AlGaO3 (space group R3m), -0.5% biaxial strain in the (0001) plane by DFT-LDA (remark: doubtful: it relaxed to a cell whose proportions differ from the given one's by over 8%) -> cell volume per atom 9.5 Å³/atom
InB2N3 (space group P3m1) by HSE06@PBE -> theoretical electronic band gap 1.64 eV
c-boron nitride by PBE0 -> theoretical electronic band gap 6.66 eV; vs measured: band gap = 6.1 eV (zinc blende, indirect)
A15 AuNb3 by rSCAN -> DOS near EF (about ±0.2 eV) 1.431 states/eV per atom